DFT results

| Crystal | Space group | System | Theory | Remark | Result |
|---|---|---|---|---|---|
| ZrTi3Ge2 | Fmm2 | +2.4% uniaxial strain along [100] | LDA | - | electronic density of states near the Fermi level (within about 0.2 eV) 0.715 states/eV per atom |
| MnFeSn2 | P4/mmm | - | PBEsol | not the ground state | electronic density of states near the Fermi level (within about 0.2 eV) 1.087 states/eV per atom; mean Fermi speed 2.664 10⁵ m/s; spin polarization P close to the Fermi level -45.93 %; largest on-site spin moment 2.538 Bohr magnetons |
| HfV2In | No. 123 | - | OFR2 | not the ground state; doubtful | electronic density of states near the Fermi level (within about 0.2 eV) 1.379 states/eV per atom; mean Fermi speed 2.024 10⁵ m/s |
| InAl2C | P63/mmc | at 4 GPa | PBEsol+D3(BJ) | - | electronic density of states near the Fermi level (within about 0.2 eV) 0.134 states/eV per atom |
| Pt4CoAl5 | No. 123 | under +3% shear between [001] and [100] | v2-sregTM | - | electronic density of states near the Fermi level (within about 0.2 eV) 0.336 states/eV per atom; spin polarization P close to the Fermi level 7.43 %; largest on-site spin moment 0.871 Bohr magnetons |
| Hf2TiRu | No. 123 | +1.5% equibiaxial strain in (001), other strain components zero | PBEsol | - | electronic density of states near the Fermi level (within about 0.2 eV) 1.371 states/eV per atom; mean Fermi speed 2.815 10⁵ m/s; energy relative to the unstrained structure 7.369 meV atom⁻¹; average of the two in-plane principal stresses (tension taken as positive) 5.003 GPa |
| CaZnSi | No. 194 | -2.25% equibiaxial strain in (0001), other strain components zero | optPBE-vdW | - | electronic density of states near the Fermi level (within about 0.2 eV) 0.258 states/eV per atom; energy relative to the unstrained structure 13.21 meV atom⁻¹; average of the two in-plane principal stresses (tension taken as positive) -4.375 GPa |
| Nb3Ni2Si3Ge | No. 8 | - | PBEsol | - | electronic density of states near the Fermi level (within about 0.2 eV) 0.510 states/eV per atom |
| VRuMn2 | No. 123 | - | TM | not the ground state | electronic density of states near the Fermi level (within about 0.2 eV) 1.014 states/eV per atom; mean Fermi speed 3.324 10⁵ m/s; spin polarization P close to the Fermi level -17.39 %; largest on-site spin moment 2.020 Bohr magnetons |
| HfVMo2N4 | No. 156 | -1% (0001) biaxial strain | PBEsol | doubtful: the average over energy may be far from the value at the Fermi level itself, and can even change the other way | electronic density of states near the Fermi level (within about 0.2 eV) 0.436 states/eV per atom |
| germanium monosulfide | No. 74 | at p = 1.5 GPa | vdW-DF-cx | - | electronic density of states near the Fermi level (within about 0.2 eV) 0.078 states/eV per atom |
| BaSnBi2 | No. 63 | - | v2-sregTM | doubtful | electronic density of states near the Fermi level (within about 0.2 eV) 0.426 states/eV per atom |